DFT results

When V6Cr5Co (Immm) is calculated with r2SCAN+rVV10, for its lowest face, the surface energy γ is 2.97 J m⁻² and the work function is 3.75 eV.

We ran r2SCAN+rVV10 on Fm-3m SrF2(111) on R3m Sb2TeSe2(0001) and found that its work of separation W_sep is 0.255 J m⁻² and its minimum distance across the interface d_min is 3.63 Å.